At the PBEsol level, a (11-20) slab of As1 Ga1 In1 Sb1 (P3m1, #156) (8.7 Å film) shows an electron affinity χ of 4.03 eV. According to PBEsol+D3(BJ), a (11-20) slab of Ge1 O4 Zn3 (R3m, #160) (6.8 Å film) has an electron affinity χ of 4.38 eV. According to PBE, the (11-20) surface of Mg2SSe (P3m1) (10.3 Å film) has an electron affinity χ of 3.29 eV. In experiments on HfO2 (phase not stated), the electron affinity is 2.5 eV. At the HSE06@PBE level, a (100) slab of hafnium oxide (P4_2/nmc, #137) (8.9 Å film) shows an electron affinity χ of 1.37 eV. At the HSE06@PBE level, a (010) slab of Ca1 O4 Zn3 (Amm2, #38) (11.8 Å film) shows an electron affinity χ of 3.74 eV. According to PBE0, a (11-20) slab of Si5 Sn1 (P3m1, #156) (4.0 Å film, hydrogen-capped) has an electron affinity χ of 2.43 eV. At the PBEsol level, a (11-20) slab of potassium lutetium sulfide (R-3m, #166) (4.0 Å film) shows an electron affinity χ of 2.41 eV. At the HSE06 level, a (100) slab of S1 Se1 Sn2 (Pmn2_1, #31) (8.2 Å film) shows an electron affinity χ of 3.99 eV. At the PBEsol level, a thin film exposing the (11-20) face of Al2 Ca1 Si2 (about 8 Å thick) shows an electron affinity χ of 3.57 eV. At the PBEsol level, a (111) slab of cubic cesium hexabromostannate (18.7 Å film) shows an electron affinity χ of 4.81 eV. At the PBE+D3(BJ) level, a sheet of Sn3SiS8 (C2/m) (1 layer) shows an electron affinity χ of 5.35 eV. According to rVV10, an atomically thin sheet of Ge1 O3 Ti1 (R-3, #148) (1 layer) has an electron affinity χ of 3.84 eV. At the PBE0@PBE level, a (010) slab of Ga1 N2 O1 P1 (Cm, #8) (13.2 Å film) shows an electron affinity χ of 3.42 eV. At the HSEsol level, an atomically thin sheet of Bi1 Sb1 Se3 (R3m, #160) (3 layers) (remark: doubtful) shows an electron affinity χ of 5.03 eV. At the PW91 level, a (11-20) slab of Ca1 F6 Sr2 (P-3m1, #164) (7.9 Å film) shows an electron affinity χ of 1.06 eV. At the r²SCAN+rVV10 level, an atomically thin sheet of S3 Se1 Sn2 (P-3m1, #164) (1 layer) shows an electron affinity χ of 5.27 eV.